With r²SCAN, we obtain for a S atom occupying a Se lattice site (SSe) (next to 3 Cd and 1 Zn) in Cd₃ZnSe₂Te₂ (Pm) (1 in every 8 substituted) a substitutional energy of -0.06 eV. Calculations on a Zn atom occupying an Al lattice site (ZnAl) (next to 4 Rh and 4 Ru) in RuRhCoAl₃ (P4mm) (1 in every 12 substituted) with GGA-PBEsol yield a substitutional energy of 1.49 eV.